[optB86b-vdW] permingeatite (Cu3SbSe4), point defect Pd_Sb, substitution level 1/4 (remark: doubtful: it includes the strain energy of another functional's geometry): substitution energy = 0.38 eV
[r2SCAN+D3(BJ)-ATM] Hg2Cd2SeTe3 in P-4m2, point defect Zn_Hg, substitution level 1/8 (remark: doubtful: it includes the strain energy of another functional's geometry): substitution energy = -0.71 eV
[OFR2] TiMo3S5Se3 in Cm, Sb substituting for Se (site 2 of 3), 1 in 6 (remark: doubtful: it includes the strain energy of another functional's geometry): substitution energy = 1.98 eV
[PBEsol] Fe13Ge3 (iron germanide) in Pm-3m, point defect Mn_Ge, substitution level 1/6: substitution energy = 0.85 eV
[SOGGA11] roquesite (copper indium sulfide), vanadium-for-In substitution, substitution level 1/8 (remark: doubtful: it includes the strain energy of another functional's geometry): substitution energy = -0.40 eV
[r2SCAN] Pb6S5Se in P-3m1, point defect I_S (site 2 of 3), substitution level 1/15: substitution energy = 0.86 eV
[HSE06] AlGa3As2Sb2 in P1, point defect Ge_Ga (site 2 of 3), substitution level 1/12 (remark: doubtful: it includes the strain energy of another functional's geometry): substitution energy = 1.23 eV
[r2SCAN] Mo2SSeTe2, point defect Bi_Se in a sheet, substitution level 1/6: substitution energy = 2.25 eV
[PET-OMat-S (machine-learned potential)] Heusler SnPd2Ti, point defect Ag_Pd, substitution level 1/16: substitution energy = 1.25 eV
[SevenNet-l3i5 (machine-learned potential)] Y2Sc3In2N7 (yttrium scandium indium nitride) in R3m, point defect S_N (site 3 of 7), substitution level 1/21: substitution energy = 0.18 eV
[PBEsol] BaTeSe2 in P4mm, point defect Y_Ba, substitution level 1/8: substitution energy = 0.90 eV
[r2SCAN] Ruddlesden-Popper Ba2ZrO4 in I4/mmm, Co substituting for Zr, 1 in 5: substitution energy = 8.96 eV
[PET-OMat-S (machine-learned potential)] BeTe in F-43m, Co substituting for Be, 1 in 16: substitution energy = 1.44 eV
[PET-OMAD-S+D3(BJ) (machine-learned potential)] Zn2Cd4S3Te3 in P1, point defect Bi_Cd (site 3 of 4), substitution level 1/8: substitution energy = 1.47 eV
[SCAN+rVV10] CoPtF6 (cobalt platinum fluoride) in R-3, point defect Ni_Co, substitution level 1/4 (remark: doubtful: it includes the strain energy of another functional's geometry): substitution energy = -0.10 eV
[PBEsol] OsCs2O2F4 in I4/mmm, point defect S_O, substitution level 1/8: substitution energy = 2.42 eV
[r2SCAN] Ti3Al in P63/mmc, Y substituting for Ti, 1 in 18: substitution energy = 1.40 eV
[HSE06] Pb4CdTe5 (lead cadmium telluride) in C2/m, point defect Al_Pb (site 2 of 2), substitution level 1/12 (remark: doubtful: it includes the strain energy of another functional's geometry): substitution energy = 0.77 eV
[SevenNet-0 (machine-learned potential)] intermetallic Zr3Pt5 in P4/mmm, point defect Ta_Zr (14-fold site), substitution level 1/12: substitution energy = 0.80 eV
[LDA] IrO2 in P42/mnm, S substituting for O, 1 in 16 (remark: doubtful: it includes the strain energy of another functional's geometry): substitution energy = 2.65 eV
[r2SCAN+rVV10] Ga4In2As3Sb3 in P31m, point defect Pb_In, substitution level 1/6 (remark: doubtful: it includes the strain energy of another functional's geometry): substitution energy = 1.14 eV
[PBEsol+D3] AlGa7Se6S2 in P3m1, point defect Te_S (next to 3 Ga), substitution level 1/6 (remark: doubtful: it includes the strain energy of another functional's geometry): substitution energy = 0.83 eV
[PET-OMat-S (machine-learned potential)] La4Ti3O12 (lanthanum titanium oxide) in R-3, point defect Hf_Ti (site 2 of 2), substitution level 1/6: substitution energy = -0.96 eV
[r2SCAN+SOC] La2Ir4ZnGe3 (lanthanum iridium zinc germanide) in P-4m2, point defect Hg_Zn, substitution level 1/4 (remark: doubtful: it includes the strain energy of another functional's geometry): substitution energy = 1.19 eV